Simulation summary

cubic NiSn$_2$ (space group Fm$\bar{3}$m, #225), neutral Sn vacancy (VSn), 24-atom host supercell | PBEsol (remark: doubtful) | density of electronic states g(E) within roughly 0.4 eV on either side of the Fermi level: 0.443 states/eV per atom
Zr5Ga3 (space group P63/mcm) | r²SCAN-L | density of electronic states g(E) within roughly 0.4 eV on either side of the Fermi level: 0.937 states/eV per atom
Nb5Mo (space group P4/mmm), (110) surface, 9.2 Å film | SOGGA | work function Φ: 4.52 eV
tetragonal Ru$_2$CuAl$_3$ (space group P4/mmm, #123) | SOGGA | density of electronic states g(E) within roughly 0.2 eV on either side of the Fermi level: 0.381 states/eV per atom
tetragonal Hf$_2$TiInN (space group P4/mmm, #123), neutral antisite In on the Ti sublattice (InTi), 30-atom host supercell | PBEsol+DMFT | largest lasting magnetic moment of any d shell in the paramagnetic regime: 0.378 μB | maximum short-time (τ = 0) d-shell moment: 1.584 μB
Be6NiO8 (space group Fm-3m) | PBEsol | harmonic average of the effective mass of holes over crystal directions: 1.201 m0 | G$_{VRH}$: 136.1 GPa | aggregate Young's modulus Y (VRH): 338.2 GPa | stiffness matrix element C11: 307.1 GPa | stiffness matrix element C12: 174.7 GPa | stiffness matrix element C44: 219.6 GPa
triclinic Sn$_3$Ge$_2$Si$_2$ (space group P1, #1), neutral antisite Ge on the Sn sublattice (GeSn) (next to 3 Ge and 1 Sn), 28-atom cell, μ$_i$ = μ$_i$(pure element) | optPBE-vdW (remark: doubtful: it includes the strain energy of another functional's geometry) | defect formation energy: -0.21 eV
β-platinum(IV) oxide(110) surface, 6.4 Å slab | r2SCAN | ⟨d$_{NN}$⟩: 2.003 Å | film thickness (nucleus to nucleus): 5.655 Å | minimum nearest-neighbour distance: 1.986 Å
SnGe2Si4 (space group P1), As substituting for Sn (next to 1 Ge, 1 Si and 2 Sn), 1 in 4 | GFN1-xTB (tight binding) | density of electronic states g(E) within roughly 0.4 eV on either side of the Fermi level: 0.230 states/eV per atom
monoclinic Y$_3$Pt$_2$Ni (space group P2$_1$/m, #11), neutral Pt vacancy (VPt) (next to 2 Ni and 7 Y), 24-atom cell, μ$_i$ = μ$_i$(pure element) | optB88-vdW (remark: doubtful: it includes the strain energy of another functional's geometry) | defect formation energy: 3.15 eV
Rb2NaCuF6 (space group Fm-3m), Cd substituting for Cu, 1 in 4 | PBEsol+SOC (remark: doubtful: the moment doesn't fit the electron count, so bands are partly filled on this k-mesh) | total magnetic moment per cell: 5.824 μB | largest single-site spin moment (m$_{max}$): 1.000 μB | magnitude of the largest atomic orbital magnetic moment: 0.092 μB
monoclinic Ca$_3$MgB$_{16}$ (space group Pm, #6) | MACE-MPA-0 (machine-learned potential) | incompressibility: 157 GPa